{"formula": "MoFe2Al", "sg": "Fm-3m", "xc": "PBEsol+SOC", "remark": "not the ground state", "magnetic moment per atom [μ_B/atom]": 0.2}
{"formula": "Ti2VIr2CoAl2", "sg": "P-4m2", "case": "point defect Ge(Al), 1 in 8", "xc": "r2SCAN meta-GGA", "substitutional energy [eV]": 0.9}
{"formula": "ferroelectric lithium niobate", "case": "point defect Ca(Li), 1 in 8", "xc": "MACE-MPA-0 (machine-learned potential)", "substitutional energy [eV]": -2.4}
{"formula": "PtTe", "sg": "R-3m", "case": "Sn substituting for Pt, 12.5% Sn", "xc": "rVV10", "DOS within ~0.4 eV of EF [states/eV per atom]": 0.560}
{"formula": "MgMnGe", "sg": "P4/nmm", "case": "(100) slab, 7.7 Å film", "xc": "DFT (PBEsol)", "vacuum work function [eV]": 4.3}
{"formula": "In5AlP4Sb2", "sg": "Pmm2", "case": "neutral point defect In(P) (site 1 of 3), 24-atom cell", "xc": "DFT (PBEsol)", "computed energy gap between occupied and unoccupied states [eV]": 0.000}
{"formula": "KNa2ScBr6", "sg": "R3", "xc": "r2SCAN meta-GGA", "cell parameter a [Å]": 7.381, "unit cell dimension c [Å]": 20.16}
{"formula": "β′-TiCu4", "xc": "DFT (PBEsol)", "elastic stiffness c33 [GPa]": 193.4, "elastic stiffness c44 [GPa]": 97.75, "Poisson's ratio (Hill)": 0.343, "vL (polycrystal) [km/s]": 5.391, "speed of sound (shear waves, polycrystal) [km/s]": 2.638, "Debye temperature from elastic wave velocities [K]": 383.8}
{"formula": "Sr2Pt2Pd2P3", "sg": "I-4m2", "xc": "SOGGA", "remark": "doubtful: it includes the strain energy of another functional's geometry", "E_f [eV/atom]": -0.9}
{"formula": "Co2CuAg3Al4", "sg": "Amm2", "xc": "r2SCAN meta-GGA", "remark": "doubtful: the cell and its end members may not have kept one structure", "CoCu2Al2–CoAg2Al2 mixing energy (I4/mmm endmembers as reference) [meV atom⁻¹]": 13.54}
{"formula": "TaNb2WSe8", "sg": "Pmm2", "xc": "rVV10", "DOS within ~0.4 eV of EF [states/eV per atom]": 0.620}
{"formula": "In2Ga2AlAs5", "sg": "I-4m2", "case": "(100) slab, 6.2 Å film", "xc": "DFT (PBEsol)", "surface energy σ [J m-2]": 0.7}
{"formula": "alpha-tellurium dioxide", "sg": "P4_12_12", "case": "point defect Ca(Te), 1 in 8", "xc": "vdW-DF3-opt2", "remark": "doubtful: it includes the strain energy of another functional's geometry", "substitutional energy [eV]": -3.6}
{"formula": "Ba3MoO6", "sg": "R-3", "xc": "r2SCAN+rVV10", "remark": "doubtful: it includes the strain energy of another functional's geometry", "E_f [eV/atom]": -2.8}
{"formula": "Mn2CuAs2O8", "sg": "P-1", "case": "neutral point defect V(O) (site 4 of 4), 26-atom cell", "xc": "vdW-DF2", "remark": "doubtful: the moment doesn't fit the electron count, so bands are partly filled on this k-mesh", "total spin moment ms of the cell [μB]": 20.62, "largest local magnetic moment (spin contribution) [μB]": 4.381}
{"formula": "Hf2Ta3Nb3C8", "sg": "C2/m", "case": "point defect Zr(Hf), 1 in 4", "xc": "SevenNet-l3i5 (machine-learned potential)", "substitutional energy [eV]": 0.3}
{"formula": "Mg12In3Bi", "sg": "P4/mmm", "xc": "r2SCAN meta-GGA", "remark": "doubtful", "DOS within ~0.4 eV of EF [states/eV per atom]": 0.349}
{"formula": "V4Pt5Pd", "sg": "P4/mmm", "xc": "SCAN", "DOS within ~0.4 eV of EF [states/eV per atom]": 0.710}
{"formula": "CrFe2Rh", "sg": "I4/mmm", "case": "(100) slab, 3.6 Å film", "xc": "HSE06 hybrid DFT", "DOS within ~0.2 eV of EF [states/eV per atom]": 0.428, "spin polarisation in the vicinity of the Fermi level [%]": 25.21, "largest local magnetic moment (spin contribution) [μB]": 3.312}
{"formula": "CaPd6Bi", "sg": "P4/mmm", "xc": "HSEsol", "DOS within ~0.4 eV of EF [states/eV per atom]": 0.280}
{"formula": "Ag5InSn", "sg": "C2/c", "case": "point defect Hg(In), 1 in 4", "xc": "r2SCAN meta-GGA", "DOS within ~0.4 eV of EF [states/eV per atom]": 0.252}
{"formula": "rhombohedral lanthanum aluminate", "sg": "R-3c", "case": "point defect W(La), 1 in 8", "xc": "DFT (PBEsol)", "substitutional energy [eV]": 9.3}
{"formula": "Ta2Au", "sg": "Fmmm", "case": "(100) slab, 9.1 Å film", "xc": "MS-PBEl", "DOS within ~0.2 eV of EF [states/eV per atom]": 0.960}
{"formula": "NbSn", "sg": "Cmcm", "case": "(010) slab, 10.2 Å film", "xc": "r2SCAN meta-GGA", "vacuum work function [eV]": 4.6}